r²SCAN+rVV10 run on ZrPtSe2Te2 (P-3m1), neutral Pt vacancy (VPt), simulation box of 24 atoms finished: average outward relaxation of the first-neighbor shell around the defect = -0.103 Å, max. displacement of host atoms = 0.715 Å